1. orthorhombic Ge1 Hf1 O8 Si2 in Pmmm: MACE-MPA-0 (machine-learned potential) (remark: doubtful: the cell and its end members may not have kept one structure) mixing enthalpy with respect to Pmmm GeSiO4 and Pmmm HfSiO4 23.01 meV atom⁻¹